First-principles data

r2SCAN gives a Zn atom (bonded to 4 O; 3.42 Å from the defect) at interstitial H (charge +1; as a hydroxyl; nearest metals Zn at 2.3 Å, In at 2.6 Å, Ga at 2.6 Å, Zn at 2.7 Å and In at 3.0 Å) in a-InGaZnO<sub>4</sub> (cooling rate 270 K/ps) (remark: not checked against measurements; a learned potential made the glass; without the cell's charged background, about 0.2 eV higher per unit of positive charge; with the core hole its sign may differ) an initial-state ΔBE(Zn 1s) vs. the Zn mean in the defect-free film of -0.28 eV and a change in the atom's initial-state Zn 1s binding energy on introducing the defect of -0.21 eV.